First-principles data

ordered PdPtSi0.75Ge0.25 in I4mm, no. 107 was studied in HSE06, where its calculated energy band gap equals 0.00 eV.